{"compound": "δ-ZnCl2(100)", "system": "ligand transfer Cl* + Zn(C2H5)2 → C2H5* + ZnCl(C2H5), which hands C2H5 to a top Zn atom (originally bonded to 4 Cl), 1.82 nm² cell", "method": "r²SCAN+rVV10", "ΔZPE_ads (before reaction) [eV]": 0.01, "ZPE(separated products) − ZPE(separated reactants) [eV]": 0.00}
{"compound": "dimer-reconstructed Si(100)-(2×1) surface with each dimer atom capped by one H", "system": "etch step (*Si)SiCl3 + Cl(g) → *Si• + SiCl4(g) (Cl• breaking the last Si-Si back bond; once the site has reacted with 2 HCl), surface unit cell of 1.18 nm²", "method": "r²SCAN+rVV10", "remark": "without the halogen atom's spin-orbit coupling", "ΔZPE_ads (before reaction) [eV]": 0.01}
{"compound": "pristine Pt(111) surface", "system": "reaction CoCp(CO)2 → Co(C5H5)(CO)* + CO* (dissociative adsorption), surface cell area 1.07 nm²", "method": "r²SCAN+rVV10", "remark": "its electronic state is in doubt", "zero-point vibrational energy (ZPVE) correction to the adsorption energy of the reactant before it reacts [eV]": 0.00}
{"compound": "fluorinated bixbyite Y2O3(111), with 3.1 F per nm²", "system": "ligand transfer F* + Al(CH3)3 → CH3* + AlF(CH3)2, which hands CH3 to a top Y atom (originally bonded to 3 O and 3 F), 1.94 nm² cell", "method": "r²SCAN+rVV10", "remark": "the reagent may bind far more strongly at the surface's O", "ΔZPE_ads (before reaction) [eV]": 0.02}
{"compound": "a-Si₃N₄ (4.3 F nm⁻², 4.3 NH nm⁻²)", "system": "etch step (*N)SiF3 + ClF3(g) → *N(ClF2) + SiF4(g) (ClF3 breaking the last Si-N back bond; once the site has reacted with 2 HF), Si center with bond distances of 1.57, 1.58 and 1.58 Å to F and 1.67 Å to N before reaction, 1.67 Å bond cleaved, 1.16 nm² simulation cell", "method": "r²SCAN+rVV10", "remark": "one patch of a glass that a learned potential made; one site of one small amorphous model; the surface is metastable, as it has a lower form", "zero-point vibrational energy (ZPVE) correction to the pre-reaction adsorption energy [eV]": 0.02}
{"compound": "amorphous SiO2 with 4.1 OH per nm²", "system": "etch step (*O)SiF3 + CHF3(g) → *OCHF2 + SiF4(g) (CHF3 breaking the last Si-O back bond; once the site has reacted with 2 HF), at the Si that starts bonded to F at 1.56, F at 1.57, F at 1.57 and O at 1.60 Å, whose 1.60 Å bond breaks, 1.45 nm² cell", "method": "r²SCAN+rVV10", "remark": "one patch of a glass that a learned potential made; one site of one small amorphous model; the surface is metastable, as it has a lower form", "zero-point vibrational energy (ZPVE) correction to the pre-reaction adsorption energy [eV]": 0.03, "zero-point vibrational energy (ZPVE) correction to the reaction energy, with reactants and products at infinite separation [eV]": 0.00}
{"compound": "clean TiO₂(110) (rutile)", "system": "etch step *TiCl + HCl(g) → *TiCl-Cl + H (on 1 O) (HCl splitting its H-Cl bond; once the site has reacted with 1 HCl), surface unit cell of 1.15 nm²", "method": "r²SCAN+rVV10", "remark": "sensitive to the slab's thickness", "ΔZPE_ads (before reaction) [eV]": 0.03}
{"compound": "Ge(110)-Cl surface", "system": "reaction Ge2H6(g) + Cl* → GeH3* + GeH3Cl(g) (exchange with a surface group; the two bonds swap partners) at a surface Ge atom, surface cell area 1.36 nm²", "method": "r²SCAN+rVV10", "remark": "includes the strain of a crowded layer", "zero-point vibrational energy (ZPVE) correction to the adsorption energy of the reactant before it reacts [eV]": 0.02}
{"compound": "hydroxylated β-Ga2O3(010), with 5.8 terminal OH and 5.8 bridging OH per nm²", "system": "reaction O-GaCl2* + H2O → O-GaCl(OH)* + HCl (co-reactant's ligand exchange; following O-H* + GaCl3 → O-GaCl2* + HCl; the grafted Ga is bonded to one O and two OH of the surface), 1.37 nm² cell", "method": "r²SCAN+rVV10", "zero-point vibrational energy (ZPVE) correction to the adsorption energy of the reactant before it reacts [eV]": 0.13, "ZPE contribution to the overall reaction energy, with reactants and products both at infinite separation [eV]": -0.05}